Calculated properties

We ran ωB97X-D3(BJ) on gaseous MnCl2 (name: manganese dichloride) and found that its r(Mn-Cl) (center to ligand) is 2.183 Å and its Cl–Mn–Cl angle is 180 °.
When gaseous MnCl(CO) (name: carbonylchloromanganese) is calculated with ωB97X-D3(BJ), the manganese–chlorine distance is 2.195 Å, the manganese–carbon distance is 1.925 Å and the C–Mn–Cl angle is 180 °.